DFT results

crystal, system, functional, remark, result
clean Ru(0001) surface, "tricarbonyl(trimethylenemethane)ruthenium adsorbed on a full inhibitor layer of pentanenitrile (bound by BuCN → C5H8N* + ½ H2; 2.5 per nm²), less one molecule per cell,, surface cell area 1.57 nm²", optB88-vdW//r²SCAN+rVV10, not checked against measurements, molecular adsorption energy (negative if bound) -2.81 eV
"Si(100)-(2×1):H,NH2 (one of each per dimer, NH2 at the same end of every dimer in a row)", "band of the Si-N stretch of NH2 bonded to Si (mixed with the motion of the slab's own bonds; one mode per cell) at the reacting site before the step N-H* + SiMe3(NMe2) → N-SiMe3* + HNMe2, 1.2 nm² surface cell", DFT (PBEsol), -, harmonic wavenumber 789 cm-1
a-InGaZnO4 with interstitial O, "at a site where it rests at charge 0 as a peroxide ion, with O bonded to Ga at 1.96 Å, Zn at 2.07 Å, In at 2.38 Å, and O bonded to Ga at 2.05 Å, Ga at 2.12 Å, In at 2.38 Å, Fermi level at the conduction band minimum, against ½O2", HISS, "a learned potential made the glass; not checked against measurements, and a related check on crystals missed; one site in one model; includes a lasting rearrangement of the glass", formation energy (charge -2) -2.34 eV
gaseous Ga(CF3)3, name: tris(trifluoromethyl)gallium, ωB97M-V//ωB97X-D3(BJ), -, Ga 4p share of the extra electron's orbital in the relaxed anion 51 %; Ga 4s share of the extra electron's orbital in the relaxed anion 22 %; F 2p share of the extra electron's orbital in the relaxed anion 7 %; C 2p share of the extra electron's orbital in the relaxed anion 7 %; C 2s share of the extra electron's orbital in the relaxed anion 4 %; share of the extra electron's orbital in the relaxed anion that lies outside the free atoms' occupied shells 8 %
isolated system of one neutral helium atom and one neutral sulfur atom, "sign convention: + for a positive S end, state: lowest found", scalar-relativistic r²SCAN, -, dipole moment (1.2 Å apart) -1.37 D; dipole moment (1.3 Å apart) -1.30 D; dipole moment (1.4 Å apart) -1.20 D; dipole moment (1.5 Å apart) -1.09 D; dipole moment (1.6 Å apart) -0.96 D; dipole moment (1.8 Å apart) -0.76 D
a-HfO2 with an areal fluorine density of 6.7×10¹⁴ cm⁻², "reaction Hf(OCH3)3* + F* → Hf vacancy + HfF(OCH3)3(g) at a top Hf atom (originally bonded to 5 F and 1 O), 1.19 nm² supercell", r²SCAN+rVV10, "not checked against measurements; one patch of a glass that a learned potential made; the surface is metastable, as it has a lower form", desorption energy of the etch product 5.21 eV
2H-WS2 (P63/mmc) with Nb on 4.17% of the W sites (7.7×10²⁰ cm⁻³), "bulk layered crystal, periodic array of neutral dopants, at the undoped r2SCAN+rVV10 lattice, no spin-orbit coupling", HSE06 on r²SCAN+rVV10 geometries, not checked against measurements, shift of the valence band edge on doping (aligned at the host's cores) 0.127 eV; spectral weight kept by the valence band edge 97 %; share of the valence band edge on Nb 3.7 %; shift of the conduction band edge on doping (aligned at the host's cores) 0.040 eV; spectral weight kept by the conduction band edge 98 %; share of the conduction band edge on Nb 0.9 %
reaction MoH2Cp2* → MoH2(cyclo[CCHCHCHCH])(Cp)* + H* on Mo(110) precovered with 11.4 H per nm², supercell area of 1.75 nm², harmonic transition-state theory on r²SCAN+rVV10//rev-vdW-DF2, "the same calculation in rev-vdW-DF2 missed its lab check on clean surfaces' barriers; an adsorbed state may be short-lived; the barrier may be far too high, as the path may not begin at the reactant's lowest pose; may be too fast, as any rise to the separated fragments isn't counted", log10 of the forward rate constant in s⁻¹ (200 °C) 4.0; log10 of the forward rate constant in s⁻¹ (300 °C) 5.6; log10 of the forward rate constant in s⁻¹ (400 °C) 6.7
the second transition state in the aqueous cleavage of the Si-O bond of Si(OSiH3)(OH)2-OSiH3 (a cluster model of SiO2) by water (helped by F⁻), "3 further explicit waters, etchant at 1 mol/L, associative path; at this point: H transfer", ωB97M-V/SMD//B3LYP-D4, -, Si-O Wiberg bond order (bond to the leaving group) 0.63; intrinsic atomic orbital charge on the central Si 1.86 e; intrinsic atomic orbital charge on the leaving O -1.01 e
reaction cyclo[C(CCH)CCHCHCH]* → cyclo[C(C)CCHCHCH]* + CH* on Al/Ni-terminated NiAl(110), -, RPBE//rev-vdW-DF2, -, activation barrier from the adsorbed reactant 1.73 eV
GaN(0001) with OH (θ = 3/4) and H2O (θ = 1/4) coadsorbed on separate top-layer Ga atoms, surface O atom (bonded to 2 H and Ga; donating 2 H bonds to O; level with the surface's top heavy atom; one of 3 alike), HSE06 ΔSCF on r²SCAN+rVV10 geometries, "its lab check passed, but had no case like this; the slab has an unscreened polarization field; the surface is metastable, as it has a lower form", "core-level O 1s binding energy (from the vacuum level, calibrated to one measured line) 538.30 eV"
reactant complex for gas-phase oxidative addition of NH3 to RuCl4 to give RuH(NH2)Cl4, spin-zero state, r²SCAN-D4//ωB97X-D3(BJ), not checked against measurements; a ground state's spin is unsure, enthalpy at 298 K relative to the separated reactants -107.0 kJ/mol